Within DFT-r2SCAN, LaFeCuAl5 [Imm2] is found to have a volume per atom of 17.3 Å³/atom.